Calculated properties

[DFT-r2SCAN] Cs2ZrF6 [Fm-3m]: occupied Cs p-band center = -3.91 eV